Simulation summary

transition-state theory on rev-vdW-DF2//r2SCAN+rVV10 predicts that the reaction Ru(tmm)(CO)3 → Ru(tmm)(CO)2* + CO (Ru(tmm)(CO)3 = tricarbonyl(trimethylenemethane)ruthenium) at a full inhibitor layer of (dimethylamino)trimethylsilane (bound by SiMe3(NMe2) + H* → SiC3H9* + C2H7N; 2.5 per nm²) on amorphous Si2N2O with 1.7 NH2, 3.4 OH and 3.4 NH per nm² (1.18 nm² cell, gas at 10 Pa) (remark: not checked against measurements; a spectator ligand has slipped on or left its metal; from a constrained structure, not a true saddle; its edge-sharing tetrahedra may be unusually reactive; one patch of a glass that a learned potential made; the slab has a lower form; with estimated vibrations) has an activation energy of the reaction from the adsorbed state, from the local Arrhenius slope at 250 °C of 2.80 eV, a log10 of the first-order rate constant for reaction of the adsorbed species, in s⁻¹, at 250 °C of -13.3, a log10(k_−1/s⁻¹) for the reverse step at 250 °C of 10.9 and a log10 of the reactive uptake coefficient at 250 °C of -28.5.